Computed values

Q: What does r²SCAN on PBEsol geometries give for randomly placed In atoms on Cu sites in Cu (Fm-3m) (5.8 per 100 lattice sites)?
A: The density of states at the Fermi level is 0.27 states/(eV atom).

Task: estimate the RPBE on rescaled r²SCAN geometries result for a free-standing (100) nanofilm (thickness 1.7 nm) of cubic AuAl2 (Fm-3m) (11-atomic-layer slab with two Al-terminated surfaces).
Answer: density of states at the Fermi level 0.473 states/(eV atom)

Task: estimate the r²SCAN result for a freestanding 0.59-nm-diameter nanowire oriented along the [100] direction of cubic Nb3Al (Pm-3n) (8-atom Al2Nb6 repeat unit) (remark: magnetic here, unlike the bulk, perhaps spuriously; functionals differ widely on its moments; another spin state competes).
Answer: density of states at the Fermi level 0.984 states/(eV atom)

Q: What does LDA on PBEsol geometries give for randomly placed Sb atoms on Al sites in Al (Fm-3m) (12.0 per 100 lattice sites) (remark: a cell changed shape, which a film might not allow)?
A: The density of states at the Fermi level is 0.45 states/(eV atom).

Q: What does LDA on PBEsol geometries give for rhenium atoms randomly occupying tantalum lattice sites in cubic Ta (Im-3m) (defect-to-lattice-site ratio 3.0:100)?
A: The density of states at the Fermi level is 1.1 states/(eV atom).

Q: What does r²SCAN give for a free-standing (110) nanofilm (thickness 4.94 nm) of cubic W (Im-3m) (thickness of 22 atomic planes)?
A: The density of states at the Fermi level is 0.420 states/(eV atom).

Q: What does LDA on PBEsol geometries give for nickel atoms randomly occupying copper lattice sites in tetragonal CuAl2 (I4/mcm) (19% of Cu sites, equivalent to 6.2 per 100 total lattice sites)?
A: The density of states at the Fermi level is 0.38 states/(eV atom).

Task: estimate the r²SCAN result for a freestanding 0.79-nm-diameter nanowire oriented along the [110] direction of tetragonal Al3Hf (I4/mmm) (D0_22, 16-atom repeat unit (Al12Hf4)) (remark: magnetic here, unlike the bulk, perhaps spuriously; another spin state competes).
Answer: density of states at the Fermi level 0.237 states/(eV atom)

Q: What does RPBE on rescaled r²SCAN geometries give for a freestanding 0.85-nm-diameter nanowire oriented along the [2-1-10] direction of trigonal Ni2Al3 (P-3m1) (17-atom Al10Ni7 repeat unit)?
A: The density of states at the Fermi level is 0.700 states/(eV atom).

Q: What does r²SCAN on PBEsol geometries give for aluminum atoms randomly occupying silicon lattice sites in cubic NiSi2 (Fm-3m) (9% of Si sites, equivalent to 5.8 per 100 total lattice sites)?
A: The density of states at the Fermi level is 0.24 states/(eV atom).

Task: estimate the GGA-PBEsol result for rhenium atoms randomly occupying aluminum lattice sites in cubic Al3Sc (Pm-3m) (4% of Al sites, equivalent to 2.9 per 100 total lattice sites).
Answer: density of states at the Fermi level 0.37 states/(eV atom)

Task: estimate the r²SCAN result for a free-standing (11-20) nanofilm (thickness 1.13 nm) of hexagonal MoP (P-6m2) (7 layers of atoms, upper face decorated with ordered oxygen adatoms at an areal density of 5.6 nm⁻²) (remark: magnetic here, unlike the bulk, perhaps spuriously; functionals differ widely on its moments).
Answer: density of states at the Fermi energy per conductor atom 0.378 states/(eV atom)